Calculated properties

Zr2CrMnCo2 (space group Cmcm, No. 63), ε_biax = +3% in the (100) plane, all other strains zero by r2SCAN (remark: doubtful: it relaxed to a cell whose proportions differ from the given one's by over 8%) → density of states within about 0.4 eV of the Fermi level 0.729 states/eV per atom, spin polarisation near the Fermi level -2.19 %, largest spin moment on one atom 3.289 μB, energy relative to the unstrained cell 23.32 meV/atom, mean in-plane stress, positive in tension 7.800 GPa
Ni2AgPb (space group Fm-3m, No. 225) by WC → density of states within about 0.4 eV of the Fermi level 0.639 states/eV per atom